r2SCAN+D3(BJ) gives rhombohedral AlBiLiO6Sc [R3] a me* of 0.48 mₑ.

rMGGAC gives tetragonal ordered AlAs0.8Sb0.2 [I-4m2] a me* of 0.36 mₑ.

r2SCAN+D3(BJ)+SOC gives tetragonal AlNaSe4Si [I-4] a me* of 0.65 mₑ.

PBEsol+SOC predicts that cubic H6KLuRu [F-43m] has a me* of 0.69 mₑ.

PBEsol predicts that CuGa3P2Se2 [P-4m2] has a me* of 0.07 mₑ.

MGGAC predicts that Al2S2IBr [Cm] (remark: doubtful) has a me* of 0.59 mₑ.

HSE06 gives monoclinic Au2SSe3SnZn [Cm] a me* of 0.12 mₑ.

r2SCAN+D3(BJ) predicts that monoclinic AgAuS4Y2 [Pm] (remark: doubtful) has a me* of 0.37 mₑ.

r²SCAN gives orthorhombic AgCuFr2S4 [Amm2] a me* of 0.76 mₑ.

r²SCAN gives monoclinic ordered Sr0.5Ca1.5Si0.5Ge0.5O4 [C2] a me* of 0.45 mₑ.

mBEEF gives tetragonal ordered Ga0.5Al0.5Sb [I-42d] (remark: doubtful) a me* of 0.07 mₑ.

r²SCAN predicts that monoclinic ordered K0.5Na0.5InI1.5Br0.5 [Pm] has a me* of 0.67 mₑ.

SG4 gives tetragonal O8ScSi2Ta [I-4m2] a me* of 1.68 mₑ.

r²SCAN predicts that rhombohedral ordered In0.6Ga0.4As0.4P0.6 [R3m] has a me* of 0.06 mₑ.

WC gives hexagonal AsLiSr [P63/mmc] a me* of 0.40 mₑ.

PBEsol gives rhombohedral ordered GeS0.2Se0.6Te0.2 [R3m] a me* of 0.13 mₑ.

SOGGA11 predicts that tetragonal As4BeGe2Mg [I-4] has a me* of 0.19 mₑ.

r²SCAN predicts that tetragonal GaLi2Te4Y [I-4] has a me* of 0.59 mₑ.

PBEsol predicts that triclinic Br3CaCl3MgTl2 [P1] has a me* of 0.47 mₑ.

r²SCAN gives orthorhombic Al2Ga3InP6 [C222] a me* of 0.37 mₑ.

r2SCAN+SOC predicts that triclinic BiBr5CdClIn [P1] has a me* of 1.05 mₑ.

r²SCAN gives orthorhombic ordered In0.75Al0.25P0.5Sb0.5 [Cmm2] a me* of 0.07 mₑ.

optB88-vdW gives CaSbS2Br [C2/m] a me* of 0.39 mₑ.

PBEsol predicts that Be5CdTe6 [P31m] (remark: doubtful) has a me* of 0.70 mₑ.

r2SCAN+SOC predicts that tetragonal F2SeSr2 [I4/mmm] has a me* of 0.62 mₑ.

r²SCAN gives Li2ZnCdIn2Se6 [P1] a me* of 0.18 mₑ.

LDA gives Cd2SiGeP4 [I-4] (remark: doubtful) a me* of 0.23 mₑ.

EV93 gives rhombohedral C2Cs2MgO6 [R-3m] a me* of 0.77 mₑ.

r²SCAN predicts that Ag2ZnGeS4 [Pc] has a me* of 0.19 mₑ.

LDA predicts that K2TlTaSe4 [I-42m] has a me* of 0.96 mₑ.

r²SCAN predicts that Ba4PI5 [C2/m] (remark: doubtful) has a me* of 0.55 mₑ.

rSCAN gives SnCdHg3S5 [R3m] a me* of 0.13 mₑ.